Calculated properties

compound	space group	case	theory	remark	specific surface energy [J/m²]
(0 0 1)-oriented Ni₃Si₄ surface	C2/m, no. 12	9.0 Å thick layer	PET-OMat-S (machine-learned potential)	-	1.48
(1 1 0)-oriented MgZn₂Te₃ surface	Cmc2₁, no. 36	12.8 Å thick layer	BLYP	doubtful: it includes the strain energy of another functional's geometry	0.17